Simulation summary

| compound | space group | system | theory | remark | result |
|---|---|---|---|---|---|
| SnCdTe2 | R-3m | strained +1.12% in shear between [0001] and [11-20] | PET-OMat-S (machine-learned potential) | - | energy relative to the unstrained cell 0.194 meV/atom; shear stress 0.186 GPa |
| Sn3SiO8 | R-3 | (0001) in-plane biaxial strain of +2.4% | rigid-ion Morse (force field) | - | energy relative to the unstrained cell 19.56 meV/atom; mean in-plane stress, positive in tension 12.08 GPa |
| Ti2Hf3Nb2C7 | Imm2 | +1.5% (001) biaxial strain, out-of-plane dimension fixed | MACE-MPA-0 (machine-learned potential) | - | energy relative to the unstrained cell 10.46 meV/atom; mean in-plane stress, positive in tension 9.360 GPa |
| In4GaP4As | Cm | +2% (001) biaxial strain, out-of-plane dimension fixed | SevenNet-l3i5 (machine-learned potential) | - | energy relative to the unstrained cell 8.617 meV/atom; mean in-plane stress, positive in tension 2.535 GPa |
| TiVO4 | Pmc2_1 | (001) in-plane biaxial strain of -1% | MACE-MPA-0 (machine-learned potential) | - | energy relative to the unstrained cell 1.637 meV/atom; mean in-plane stress, positive in tension -1.376 GPa |
| GeSiO4 | Cmmm | -1% uniaxial strain along [100] | rigid-ion Morse (force field) | - | energy relative to the unstrained cell 0.964 meV/atom; uniaxial stress, positive in tension -3.570 GPa |
| hexagonal boron nitride | - | (0001) in-plane biaxial strain of -0.75% | DFT (LDA) | - | energy relative to the unstrained cell 4.081 meV/atom; mean in-plane stress, positive in tension -9.064 GPa |
| Y2Zr2O7 | Fd-3m | -2.4% biaxial strain in the (001) plane | DFT-PBEsol | - | energy relative to the unstrained cell 16.81 meV/atom; mean in-plane stress, positive in tension -8.906 GPa |
| TiNiSi2 | Pmn2_1 | +1.6% (001) biaxial strain, out-of-plane dimension fixed | CHGNet 0.3.0 (machine-learned potential) | doubtful: it relaxed to a cell whose proportions differ from the given one's by over 8% | energy relative to the unstrained cell 6.184 meV/atom; mean in-plane stress, positive in tension 4.285 GPa |
| chromium trioxide | Ama2 | (001) in-plane biaxial strain of -2.4% | PET-OMat-S+D3(BJ) (machine-learned potential) | - | energy relative to the unstrained cell 3.322 meV/atom; mean in-plane stress, positive in tension -1.546 GPa |
| PbSiGe2 | Pmm2 | +4.5% uniaxial strain along [100] | PET-OMAD-S (machine-learned potential) | - | energy relative to the unstrained cell 10.98 meV/atom; uniaxial stress, positive in tension 3.026 GPa |
| defect chalcopyrite cadmium gallium selenide | - | (001) in-plane biaxial strain of -1.5% | SevenNet-l3i5 (machine-learned potential) | - | energy relative to the unstrained cell 1.391 meV/atom; mean in-plane stress, positive in tension -0.555 GPa |